Relaxed structures from a DFT study of O on Si's site at the perfect 60° dislocation in Si (Fd-3m)

They can include metastable forms and reference structures, such as a clean host or a free molecule. Learned potentials proposed many of the starting structures, and made any amorphous part.

The defect in the dipole's cell (OSi575), relaxed in r2SCAN:
576
Lattice="18.2425 -18.9558 -1.0481 21.6862 18.9558 0.6063 0 0 15.3992" pbc="T T T"
Si 23.817 -0.392 -0.159
Si 25.957 0.45 -0.183
Si 17.631 -2.754 -0.053
Si 19.82 -16.198 0.003
Si 22.107 -15.4 0.019
Si 15.48 -3.593 0.009
Si 22.107 -3.557 -0.022
Si 24.314 -2.732 0.001
Si 15.478 -15.434 0.058
Si 15.632 -13.082 0.128
Si 22.273 -13.031 0.071
Si 24.549 -12.269 0.117
Si 17.839 -12.25 0.084
Si 17.888 -9.89 0.104
Si 24.601 -9.874 0.115
Si 20.101 -9.084 0.083
Si 13.499 -6.832 0.14
Si 20.05 -6.72 0.054
Si 26.85 -6.647 0.132
Si 15.641 -5.947 0.086
Si 22.262 -5.923 0.057
Si 29.099 -3.304 0.147
Si 11.298 -3.177 0.14
Si 13.534 -9.151 0.168
Si 26.86 -9.074 0.177
Si 29.105 -5.759 0.194
Si 11.333 -9.882 0.332
Si 10.895 -0.928 0.33
Si 31.543 -2.639 0.35
Si 32.228 -0.328 0.441
Si 9.124 -6.143 0.472
Si 38.794 -0.424 0.502
Si 34.504 0.389 0.51
Si 6.907 -6.783 0.589
Si 9.142 -3.857 0.581
Si 4.993 -2.741 0.743
Si 34.946 2.727 0.722
O 20.252 9.723 0.654
Si 30.788 3.842 0.892
Si 33.018 6.767 0.872
Si 5.436 -0.407 0.96
Si 7.712 0.31 1.035
Si 1.145 0.415 0.963
Si 30.801 6.128 0.994
Si 8.401 2.62 1.136
Si 21.855 9.948 1.121
Si 28.575 9.868 1.128
Si 29.042 0.919 1.153
Si 28.633 3.167 1.341
Si 10.843 5.744 1.309
Si 26.416 6.824 1.333
Si 13.122 9.056 1.327
Si 26.368 9.142 1.288
Si 22.105 12.279 1.343
Si 24.313 13.084 1.317
Si 10.842 3.289 1.352
Si 24.27 5.949 1.398
Si 13.097 6.631 1.382
Si 15.393 9.844 1.396
Si 15.413 12.24 1.375
Si 17.693 12.986 1.408
Si 24.459 15.433 1.396
Si 15.62 2.73 1.52
Si 24.447 3.595 1.482
Si 17.656 5.909 1.499
Si 17.845 15.365 1.463
Si 20.122 16.188 1.459
Si 22.294 2.766 1.574
Si 17.835 3.541 1.554
Si 13.976 -0.455 1.683
Si 20.538 -0.409 1.745
Si 16.117 0.391 1.679
Si 19.771 6.873 1.673
Si 27.183 -0.29 1.763
Si 22.71 0.417 1.757
Si 18.754 -15.397 1.939
Si 18.757 -3.566 1.888
Si 14.377 -2.807 1.929
Si 20.942 -2.758 1.881
Si 16.517 -16.238 1.962
Si 18.927 -13.037 1.998
Si 21.167 -12.236 1.997
Si 21.222 -9.868 2.008
Si 16.793 -9.098 2.034
Si 23.462 -9.079 2.029
Si 16.738 -6.744 2.011
Si 23.424 -6.699 1.993
Si 18.923 -5.927 1.972
Si 25.659 -5.881 2.033
Si 12.364 -3.908 2.042
Si 25.546 -3.494 1.956
Si 27.788 -2.605 2.008
Si 14.571 -12.263 2.06
Si 14.607 -9.926 2.089
Si 27.988 -9.922 2.12
Si 30.241 -6.624 2.142
Si 12.433 -6.191 2.116
Si 32.534 -5.893 2.243
Si 10.223 -9.165 2.293
Si 32.647 -3.504 2.28
Si 34.995 -2.776 2.338
Si 31.167 0.71 2.262
Si 10.226 -6.865 2.356
Si 35.501 -0.441 2.431
Si 37.768 0.38 2.444
Si 5.847 -5.974 2.534
Si 8.117 -2.958 2.541
Si 5.928 -3.644 2.635
Si 33.952 3.61 2.663
Si 10.841 -0.907 2.775
Si 31.748 2.935 2.757
Si 34.051 5.941 2.767
Si 2.185 -0.404 2.886
Si 4.475 0.404 2.929
Si 8.563 -0.675 2.955
Si 4.951 2.742 2.991
Si 29.702 6.829 2.967
Si 29.68 9.132 3.019
Si 7.298 3.465 3.062
Si 7.42 5.857 3.099
Si 22.915 9.092 3.136
Si 25.156 9.927 3.141
Si 27.534 6.054 3.236
Si 9.71 6.598 3.21
Si 11.983 9.897 3.23
Si 18.821 12.024 3.25
Si 25.32 12.251 3.231
Si 12.138 2.611 3.336
Si 14.251 5.849 3.341
Si 23.136 6.743 3.306
Si 16.484 9.014 3.337
Si 18.771 9.566 3.265
Si 21.004 12.992 3.292
Si 25.548 2.802 3.421
Si 14.381 3.474 3.409
Si 27.635 3.729 3.371
Si 20.97 5.898 3.433
Si 16.47 6.646 3.395
Si 21.182 15.364 3.366
Si 23.426 16.21 3.354
Si 12.681 0.295 3.511
Si 18.983 2.734 3.497
Si 21.16 3.54 3.49
Si 17.219 -0.429 3.645
Si 19.383 0.39 3.646
Si 23.923 -0.386 3.702
Si 26.09 0.493 3.691
Si 22.111 -3.553 3.827
Si 17.633 -2.772 3.804
Si 19.82 -16.198 3.852
Si 15.461 -15.432 3.893
Si 22.102 -15.394 3.867
Si 22.271 -13.027 3.92
Si 17.837 -12.251 3.931
Si 20.103 -9.084 3.932
Si 20.052 -6.719 3.901
Si 15.638 -5.96 3.941
Si 22.266 -5.921 3.905
Si 15.486 -3.605 3.855
Si 11.216 -3.008 3.852
Si 24.326 -2.736 3.852
Si 15.625 -13.077 3.966
Si 24.546 -12.266 3.964
Si 17.888 -9.89 3.952
Si 24.599 -9.873 3.962
Si 13.535 -9.185 4.045
Si 26.858 -9.075 4.025
Si 13.509 -6.875 4.044
Si 26.846 -6.65 3.98
Si 29.098 -5.765 4.037
Si 29.084 -3.314 3.987
Si 11.328 -9.908 4.183
Si 31.51 -2.647 4.185
Si 32.057 -0.308 4.203
Si 9.126 -6.105 4.307
Si 38.804 -0.441 4.35
Si 34.401 0.402 4.315
Si 6.91 -6.763 4.426
Si 9.129 -3.806 4.404
Si 5.01 -2.751 4.609
Si 34.919 2.729 4.554
Si 33.005 6.739 4.727
Si 1.131 0.415 4.805
Si 30.795 3.782 4.765
Si 5.532 -0.426 4.851
Si 30.79 6.081 4.853
Si 28.534 9.886 4.941
Si 7.876 0.286 4.973
Si 8.428 2.622 4.998
Si 26.397 6.864 5.119
Si 26.303 9.173 5.051
Si 10.85 3.292 5.213
Si 10.836 5.742 5.17
Si 24.267 5.957 5.223
Si 13.082 6.625 5.242
Si 13.094 9.049 5.182
Si 15.354 9.837 5.25
Si 22.009 9.86 5.179
Si 15.411 12.226 5.215
Si 22.086 12.222 5.216
Si 17.706 12.916 5.191
Si 24.295 13.056 5.186
Si 28.709 2.986 5.323
Si 24.433 3.598 5.329
Si 17.663 5.889 5.325
Si 19.817 9.018 5.284
Si 17.855 15.316 5.271
Si 24.467 15.412 5.264
Si 20.118 16.168 5.299
Si 15.603 2.713 5.367
Si 22.296 2.745 5.421
Si 17.817 3.525 5.4
Si 19.885 6.665 5.372
Si 13.839 -0.511 5.505
Si 16.005 0.367 5.514
Si 20.551 -0.419 5.579
Si 22.715 0.405 5.576
Si 18.761 -3.574 5.742
Si 20.945 -2.765 5.733
Si 27.242 -0.319 5.686
Si 16.503 -16.236 5.8
Si 18.747 -15.402 5.786
Si 18.922 -13.041 5.847
Si 21.164 -12.24 5.848
Si 23.421 -6.704 5.845
Si 18.93 -5.932 5.823
Si 12.287 -3.745 5.806
Si 25.543 -3.506 5.81
Si 14.374 -2.818 5.767
Si 14.585 -12.276 5.915
Si 14.622 -9.95 5.947
Si 21.221 -9.871 5.86
Si 16.796 -9.097 5.884
Si 23.464 -9.084 5.882
Si 16.745 -6.743 5.862
Si 12.38 -6.069 5.932
Si 25.657 -5.89 5.886
Si 27.791 -2.639 5.866
Si 27.981 -9.916 5.974
Si 30.24 -6.617 5.989
Si 10.211 -9.151 6.121
Si 32.534 -5.883 6.083
Si 32.649 -3.492 6.114
Si 10.213 -6.848 6.193
Si 35.002 -2.794 6.154
Si 35.466 -0.444 6.224
Si 31.364 0.651 6.219
Si 37.749 0.379 6.268
Si 5.875 -5.961 6.389
Si 8.185 -2.954 6.413
Si 29.086 0.886 6.406
Si 5.98 -3.63 6.499
Si 33.992 3.62 6.525
Si 31.805 2.935 6.63
Si 34.064 5.947 6.622
Si 2.167 -0.395 6.716
Si 4.436 0.417 6.739
Si 4.949 2.749 6.833
Si 29.692 6.847 6.803
Si 29.662 9.147 6.834
Si 8.769 -0.729 6.913
Si 7.297 3.48 6.904
Si 7.416 5.867 6.947
Si 27.484 6.181 7.046
Si 25.307 9.908 7.05
Si 27.564 3.897 7.131
Si 9.704 6.605 7.064
Si 23.126 9.078 7.094
Si 11.972 9.904 7.087
Si 25.355 12.245 7.09
Si 12.148 2.588 7.195
Si 14.277 5.861 7.186
Si 16.511 6.673 7.233
Si 23.189 6.726 7.17
Si 16.476 9.051 7.19
Si 18.706 9.84 7.192
Si 18.773 12.204 7.164
Si 21.008 13.018 7.153
Si 21.18 15.379 7.217
Si 23.416 16.223 7.196
Si 18.993 2.738 7.342
Si 25.552 2.799 7.253
Si 14.388 3.476 7.261
Si 21.18 3.536 7.346
Si 21.016 5.89 7.285
Si 12.752 0.275 7.434
Si 17.218 -0.426 7.461
Si 23.822 -0.403 7.543
Si 19.394 0.392 7.474
Si 25.958 0.447 7.513
Si 17.624 -2.767 7.647
Si 19.819 -16.198 7.701
Si 22.106 -15.399 7.718
Si 15.474 -3.602 7.71
Si 22.108 -3.561 7.679
Si 24.317 -2.739 7.702
Si 15.476 -15.433 7.752
Si 15.63 -13.081 7.824
Si 22.273 -13.03 7.772
Si 24.549 -12.268 7.82
Si 17.837 -12.25 7.782
Si 17.887 -9.89 7.803
Si 24.606 -9.873 7.82
Si 20.1 -9.086 7.783
Si 13.494 -6.836 7.838
Si 20.05 -6.722 7.755
Si 26.852 -6.645 7.834
Si 15.637 -5.955 7.785
Si 22.263 -5.926 7.757
Si 29.101 -3.306 7.846
Si 11.297 -3.182 7.839
Si 13.524 -9.154 7.862
Si 26.868 -9.072 7.888
Si 29.109 -5.761 7.894
Si 11.32 -9.885 8.021
Si 31.547 -2.643 8.045
Si 10.892 -0.935 8.031
Si 32.227 -0.33 8.138
Si 9.125 -6.145 8.169
Si 38.793 -0.424 8.196
Si 34.504 0.383 8.194
Si 6.91 -6.785 8.284
Si 9.143 -3.86 8.279
Si 4.991 -2.745 8.442
Si 34.945 2.724 8.412
Si 30.785 3.843 8.59
Si 33.013 6.765 8.57
Si 5.435 -0.41 8.659
Si 7.71 0.31 8.734
Si 1.143 0.415 8.66
Si 30.795 6.129 8.691
Si 8.4 2.62 8.836
Si 28.593 9.865 8.813
Si 29.041 0.921 8.851
Si 28.629 3.169 9.038
Si 10.842 5.743 9.013
Si 26.432 6.819 9.032
Si 13.093 9.058 9.036
Si 26.396 9.136 8.968
Si 22.047 9.878 9.029
Si 24.302 13.07 9.024
Si 10.842 3.289 9.054
Si 24.292 5.935 9.093
Si 13.096 6.632 9.086
Si 19.842 9.065 9.106
Si 15.346 9.857 9.104
Si 22.098 12.237 9.067
Si 15.397 12.251 9.073
Si 17.669 13.017 9.088
Si 17.834 15.384 9.146
Si 24.458 15.421 9.099
Si 15.622 2.722 9.217
Si 17.83 3.542 9.244
Si 24.456 3.583 9.179
Si 17.676 5.907 9.169
Si 19.887 6.704 9.189
Si 20.118 16.188 9.153
Si 22.31 2.743 9.284
Si 13.974 -0.46 9.383
Si 20.538 -0.414 9.447
Si 16.113 0.385 9.378
Si 27.183 -0.289 9.462
Si 22.716 0.404 9.463
Si 18.754 -15.394 9.636
Si 18.755 -3.57 9.589
Si 14.375 -2.811 9.629
Si 20.94 -2.762 9.581
Si 16.516 -16.231 9.656
Si 18.925 -13.035 9.697
Si 21.166 -12.234 9.697
Si 21.221 -9.867 9.708
Si 16.787 -9.1 9.732
Si 23.462 -9.078 9.731
Si 16.735 -6.746 9.711
Si 23.425 -6.698 9.694
Si 18.92 -5.93 9.672
Si 25.66 -5.878 9.736
Si 12.363 -3.91 9.744
Si 25.546 -3.49 9.661
Si 27.79 -2.604 9.708
Si 14.568 -12.265 9.759
Si 14.599 -9.927 9.785
Si 28.002 -9.918 9.837
Si 30.242 -6.622 9.848
Si 12.433 -6.192 9.816
Si 10.23 -9.167 9.991
Si 32.532 -5.889 9.951
Si 32.645 -3.5 9.982
Si 34.987 -2.758 10.03
Si 31.168 0.709 9.96
Si 10.227 -6.866 10.055
Si 35.498 -0.428 10.123
Si 37.766 0.389 10.136
Si 5.868 -5.96 10.233
Si 8.128 -2.95 10.239
Si 5.941 -3.634 10.334
Si 33.953 3.604 10.36
Si 10.848 -0.898 10.476
Si 31.746 2.936 10.455
Si 34.049 5.937 10.464
Si 2.19 -0.392 10.585
Si 4.479 0.41 10.628
Si 8.569 -0.669 10.655
Si 4.953 2.747 10.691
Si 29.705 6.827 10.671
Si 29.691 9.13 10.715
Si 7.301 3.468 10.763
Si 7.425 5.86 10.802
Si 27.537 6.053 10.944
Si 9.717 6.602 10.915
Si 23.16 9.085 10.929
Si 25.323 9.942 10.887
Si 25.349 12.267 10.933
Si 12.153 2.626 11.035
Si 14.293 5.88 11.033
Si 23.189 6.731 11.016
Si 16.499 9.073 11.038
Si 12.005 9.901 10.961
Si 18.726 9.873 11.016
Si 18.783 12.237 11.01
Si 21.022 13.037 11.003
Si 25.55 2.801 11.125
Si 14.4 3.496 11.105
Si 27.637 3.728 11.074
Si 21.007 5.924 11.126
Si 16.528 6.693 11.08
Si 21.193 15.398 11.067
Si 23.436 16.227 11.053
Si 12.69 0.306 11.21
Si 18.995 2.752 11.191
Si 21.175 3.568 11.189
Si 17.223 -0.422 11.345
Si 19.385 0.404 11.342
Si 23.919 -0.372 11.417
Si 26.091 0.493 11.393
Si 22.111 -3.551 11.527
Si 17.634 -2.766 11.504
Si 19.82 -16.189 11.55
Si 15.461 -15.433 11.593
Si 22.104 -15.39 11.567
Si 22.272 -13.025 11.619
Si 17.835 -12.251 11.631
Si 20.099 -9.083 11.631
Si 20.051 -6.718 11.601
Si 15.638 -5.958 11.641
Si 22.266 -5.919 11.605
Si 15.488 -3.602 11.555
Si 11.222 -3 11.553
Si 24.323 -2.726 11.559
Si 15.624 -13.078 11.665
Si 24.547 -12.264 11.665
Si 17.884 -9.89 11.651
Si 24.6 -9.871 11.664
Si 13.536 -9.185 11.747
Si 26.859 -9.073 11.73
Si 13.509 -6.874 11.744
Si 26.847 -6.648 11.683
Si 29.1 -5.763 11.742
Si 29.085 -3.311 11.689
Si 11.329 -9.909 11.886
Si 31.511 -2.644 11.89
Si 32.057 -0.306 11.904
Si 9.138 -6.098 12.008
Si 38.804 -0.415 12.047
Si 34.403 0.4 12.019
Si 6.924 -6.755 12.127
Si 9.136 -3.799 12.104
Si 5.022 -2.741 12.307
Si 34.92 2.728 12.255
Si 33.009 6.737 12.429
Si 5.539 -0.416 12.55
Si 1.133 0.428 12.503
Si 30.797 3.783 12.466
Si 30.793 6.082 12.557
Si 7.884 0.293 12.672
Si 8.438 2.631 12.697
Si 28.599 9.892 12.665
Si 26.407 6.863 12.835
Si 26.393 9.174 12.798
Si 22.088 9.889 12.846
Si 10.865 3.305 12.913
Si 10.861 5.756 12.868
Si 24.274 5.95 12.949
Si 13.118 6.644 12.942
Si 13.167 9.068 12.915
Si 19.881 9.092 12.911
Si 15.415 12.249 12.933
Si 22.109 12.253 12.916
Si 17.671 13.036 12.928
Si 24.317 13.076 12.882
Si 28.71 2.988 13.026
Si 24.439 3.598 13.038
Si 17.684 5.923 13.023
Si 15.466 9.858 13.014
Si 17.84 15.396 12.993
Si 24.48 15.43 12.962
Si 20.118 16.206 12.995
Si 15.619 2.733 13.064
Si 17.832 3.554 13.093
Si 19.891 6.736 13.05
Si 13.847 -0.499 13.205
Si 16.013 0.383 13.212
Si 22.277 2.809 13.153
Si 20.552 -0.405 13.277
Si 22.703 0.447 13.29
Si 18.763 -3.566 13.441
Si 20.946 -2.754 13.431
Si 27.243 -0.316 13.388
Si 16.503 -16.233 13.503
Si 18.747 -15.401 13.487
Si 18.922 -13.04 13.548
Si 21.163 -12.239 13.548
Si 23.42 -6.703 13.544
Si 18.931 -5.926 13.522
Si 12.292 -3.739 13.508
Si 25.542 -3.503 13.511
Si 14.378 -2.809 13.466
Si 14.588 -12.277 13.616
Si 14.624 -9.95 13.649
Si 21.217 -9.87 13.558
Si 16.797 -9.095 13.585
Si 23.458 -9.083 13.58
Si 16.747 -6.739 13.562
Si 12.385 -6.064 13.634
Si 25.655 -5.887 13.587
Si 27.79 -2.636 13.567
Si 27.992 -9.915 13.672
Si 30.243 -6.615 13.694
Si 10.23 -9.148 13.835
Si 32.535 -5.878 13.797
Si 32.647 -3.486 13.824
Si 10.218 -6.845 13.896
Si 34.996 -2.773 13.887
Si 35.464 -0.431 13.943
Si 31.366 0.652 13.921
Si 37.749 0.384 13.975
Si 5.889 -5.951 14.089
Si 8.19 -2.947 14.113
Si 29.088 0.887 14.108
Si 5.986 -3.622 14.199
Si 33.996 3.618 14.228
Si 31.808 2.935 14.331
Si 34.068 5.946 14.323
Si 2.175 -0.375 14.414
Si 4.444 0.426 14.438
Si 4.954 2.755 14.532
Si 29.697 6.849 14.509
Si 8.773 -0.724 14.612
Si 7.301 3.483 14.603
Si 7.422 5.87 14.644
Si 29.687 9.149 14.565
Si 27.566 3.897 14.836
Si 27.49 6.18 14.758
Si 9.712 6.608 14.759
Si 23.16 9.097 14.769
Si 11.987 9.905 14.789
Si 25.336 9.928 14.755
Si 18.8 12.304 14.846
Si 25.37 12.262 14.787
Si 21.031 13.095 14.838
Si 12.162 2.603 14.894
Si 14.31 5.89 14.888
Si 16.555 6.707 14.947
Si 23.167 6.75 14.878
Si 19.037 9.974 14.911
Si 21.197 15.437 14.906
Si 23.432 16.25 14.892
Si 18.996 2.768 15.043
Si 25.552 2.802 14.963
Si 14.406 3.499 14.958
Si 16.709 9.091 14.973
Si 12.758 0.286 15.133
Si 21.146 3.656 15.081
Si 20.936 6.07 15.078
Si 17.225 -0.408 15.16
Si 19.403 0.415 15.172
